Computed values

Formula & Case & Theory & Remark & Result \\
\hline
otherwise H-terminated Si(110) & reaction SiH3CH3(g) → SiH3* + CH3* (dissociative adsorption) at two bonded surface atoms (bare Si and bare Si), 1.25 nm² cell & RPBE//r2SCAN+rVV10 & r2SCAN+rVV10 missed its lab check on barriers & activation barrier relative to the adsorbed state 1.38 eV; apparent activation energy (TS relative to the separated reactants) 1.49 eV; reverse reaction barrier 2.92 eV; overall activation energy, largest rise from any state to a later one 1.49 eV \\
SiO2(101) surface (α-cristobalite) bearing 4.9 OH/nm² as single silanols & reaction Hf-O-H* + ZnEt2 → Hf-O-ZnEt* + C2H6 (next cycle's ligand exchange; following O-H* + HfCl4 → O-HfCl3* + HCl and then O-HfCl3* + H2O → O-HfCl2(OH)* + HCl and then O-HfCl2(OH)* + H2O → O-HfCl(OH)2* + HCl and then O-HfCl(OH)2* + H2O → O-Hf(OH)3* + HCl; the grafted Hf is bonded to one O and one OH of the surface), 1.63 nm² cell & ωB97M-V//r2SCAN+rVV10 & r2SCAN+rVV10 missed its lab check on barriers & activation barrier relative to the adsorbed state 1.04 eV; apparent activation energy (TS relative to the separated reactants) 0.25 eV; activation energy of the reverse reaction starting from the adsorbed products 1.81 eV; overall kinetic barrier for reaction and desorption (largest cumulative climb between any state and a later one) 1.04 eV \\